We ran GGA-PBEsol on HfZrO4 (P21/m) (-1% uniaxial strain along [100]) and found that its longest Hf–neighbour distance in the first coordination sphere is 2.067 Å and its mean ε_trans is 0.114 %.